Calculated properties

perturbation theory for the dielectric response (r2SCAN) predicts that tetragonal Ba8CdSnSb6O24 [No. 119] has an electronic permittivity behind the polarons of 5.68.

perturbation theory for the dielectric response (r2SCAN) gives Ba4BiGaSb2O12 [P4/m] an electronic permittivity behind the polarons of 4.88.

r2SCAN meta-GGA gives orthorhombic SrGa2O4 [No. 59] an electronic permittivity behind the polarons of 3.48, a static permittivity behind the polarons of 11.7 and a saturation velocity by the textbook estimate of 1.43 10⁵ m/s.